gaseous Te(NH2)⁻, singlet, anion of: amidotellurium by ωB97X-D3(BJ) → Te-N distance 2.125 Å
gaseous Te(NMe2)2, name: bis(dimethylamido)tellurium by ωB97X-D3(BJ) → Te-N distance (center to ligand) 1.994 Å, N-Te-N angle 105 degrees